Computed values

| formula | system | method | A_iso(¹³C) [MHz] | dipolar ¹³C hyperfine coupling constant T (A∥ = a_iso + 2T) [MHz] | integrated spin magnetization in the atom's Voronoi volume [electrons] |
|---|---|---|---|---|---|
| cubic diamond (carbon) | O–O complex (OC–OC), charge -1, spin 1/2, about Cs symmetry, nucleus: C with 4 C at 1.53 to 1.55 Å, 2.33 Å from the atom with the most spin, mean of 2 alike | PBEsol on HSE06 geometries | 32.0 | 2.75 | 0.026 |